First-principles data

crystal	system	method	remark	valence band top measured from that of the wurtzite phase, using anion alignment [eV]	E_CBM − E_CBM(wurtzite), aligned at the anions [eV]
zinc blende AlN co-doped with 16.7% Li and 16.7% P on the cation sites	unstressed, disorder represented by a single Al32Li8P8N48 quasirandom cell	HSE06 on r2SCAN+rVV10 geometries	not checked against measurements	-0.74	0.45
rock salt ZnO with Ce on 2.08% of the cation sites and compensating vacancies on 2.08% of the cation sites	stress-free, one quasi-random Zn46CeO48 cell	HSE06 on r2SCAN+rVV10 geometries	not checked against measurements	-0.06	0.24